First-principles data

1. Sr2La2MgMnO8 [P4/mmm]: HSE06 calculated minimum direct band gap 1.58 eV
2. Ti4Rh2Pd3 [C2/m, monoclinic]: r²SCAN ρ × λ (worst axis) 21.7 ×10⁻¹⁶ Ω m², spin polarization of the current -16 %
3. NiFeO3 [R3, rhombohedral]: r²SCAN+U shifted to the HSE06 gap static refractive index n(0) 3.11, clamped-ion dielectric permittivity ε(∞) 9.65, refractive index at 589 nm 3.40, long-wavelength Δn 0.092, optical birefringence at 589 nm 0.352, photon energy at which the direct absorption coefficient reaches 1 μm⁻¹ 1.67 eV
4. Ba3Th2ZrAs6 [C2/m, monoclinic]: r²SCAN+rVV10 shifted to the HSE06 gap calculated excess of the optical onset over the energy gap 0.50 eV, photon energy at which the direct absorption coefficient reaches 10 μm⁻¹ 1.02 eV, direct absorption coefficient at 589 nm 34 per μm, ideal solar cell efficiency for a 0.5 μm thick absorber with direct absorption only 3.3 %
5. Pd8Cu2Si [C2/m, monoclinic]: r²SCAN mean Bader effective charge QB of Pd -0.23 e, mean Bader effective charge QB of Cu 0.26 e, mean Bader effective charge QB of Si 1.28 e
6. Rb2TlMnCl6 [P-1, triclinic]: r²SCAN+U+rVV10 total DOS at the Fermi energy calculated with SOC 0.12 per eV per atom
7. La2MgMoO6 [P-1]: r²SCAN+U shifted to the HSE06 gap static refractive index n(0) 2.20, clamped-ion dielectric permittivity ε(∞) 4.85, refractive index at 589 nm 2.28, long-wavelength Δn 0.089, optical birefringence at 589 nm 0.108, photon energy at which the direct absorption coefficient reaches 1 μm⁻¹ 3.46 eV
8. ordered Mg0.75Cd0.25Po [P-43m, cubic]: r²SCAN shifted to the HSE06 gap + SOC static refractive index n(0) 2.80, clamped-ion dielectric permittivity ε(∞) 7.82, refractive index at 589 nm 3.09, photon energy at which the direct absorption coefficient reaches 1 μm⁻¹ 0.79 eV, calculated excess of the optical onset over the energy gap 0.08 eV, photon energy at which the direct absorption coefficient reaches 10 μm⁻¹ 2.16 eV
9. SrRh6GeAs3 [P-6m2]: r²SCAN Im ε_inter at ħω = 0.5 eV 48, Im ε_inter at ħω = 0.75 eV 34, Im ε_inter at ħω = 1 eV 22, Im ε_inter at ħω = 1.25 eV 23, Im ε_inter at ħω = 1.5 eV 26, Im ε_inter at ħω = 2 eV 21
10. C13H10N4S [C2/c, monoclinic]: r²SCAN+rVV10 main component Vzz of the EFG tensor at S 22.9 ×10²¹ V/m², EFG asymmetry parameter η at the S site 0.39, magnitude of the S quadrupole coupling constant 38.4 MHz, highest nuclear quadrupole resonance frequency of sulfur 19.7 MHz
11. Ca2(BO3)Cl [P21/c]: r²SCAN valence-band separation Ev1 − Ev2 0.00 eV
12. CoMoPoO6 [P21212, orthorhombic]: r²SCAN+U+rVV10 electron effective mass me* along the a direction 1.0 m_0, me* along b 1.2 m_0, electron effective mass me* along the c direction 10 m_0
13. Gd3Ni19B10 [C2/m]: r²SCAN N(EF) 0.52 per eV per atom
14. Ba2Pt6GeAs [R-3m, rhombohedral]: r²SCAN mean imaginary dielectric constant ε₂ due to interband transitions at wavelengths of 800 to 2500 nm 26
15. La6Au5Ge [Immm, orthorhombic]: r²SCAN N(EF) 0.73 per eV per atom
16. K2MgV2O7 [P42/mnm, tetragonal]: r²SCAN mh* (ab plane) 8.2 m_0, effective mass of holes in the c direction 3.9 m_0
17. Pd6Au5Te [Immm, orthorhombic]: r²SCAN PDOS(EF) of palladium 4d orbitals per eV per atom of Pd 0.30, PDOS(EF) of gold 5d orbitals per eV per atom of Au 0.094, PDOS(EF) of tellurium 5s orbitals per eV per atom of Te 0.084, PDOS(EF) of tellurium 5p orbitals per eV per atom of Te 0.56
18. GaSn2Sb [I-42d, tetragonal]: r²SCAN+rVV10 solar absorptance at zero transmittance 53 %, light transmittance τv of a 10 nm layer 26 %, width of the photon-energy range with hyperbolic dispersion 0.00 eV, mean imaginary dielectric constant ε₂ due to interband transitions at wavelengths of 800 to 2500 nm 12
19. ErCuAs2 [P4/nmm, tetragonal]: r²SCAN mean imaginary dielectric constant ε₂ due to interband transitions at wavelengths of 800 to 2500 nm 15
20. K2CuNbSe4 [Fddd, orthorhombic]: r²SCAN+rVV10 main component Vzz of the EFG tensor at Se 9.17 ×10²¹ V/m², EFG asymmetry parameter η at the Se site 0.29
21. Rb3Ag2PbCl9 [P-3m1]: r²SCAN+rVV10 ρ × λ (worst axis) 62.2 ×10⁻¹⁶ Ω m²
22. AgPtO3 [Fd-3m]: r²SCAN Drude plasma frequency 1.52 eV, rms electron group velocity at EF 1.38 ×10⁵ m/s, resistivity–mean free path product (ρλ) 34.9 ×10⁻¹⁶ Ω m², spin polarization of the current -100 %
23. Tl3At2Br [Immm, orthorhombic]: r²SCAN+rVV10 centre of gravity of the occupied Br 4p states with respect to the top of the valence band -2.31 eV
24. La2CeCuS5 [Cmc21]: r²SCAN ρ × λ (worst axis) 339 ×10⁻¹⁶ Ω m², spin polarization of the current 0.0 %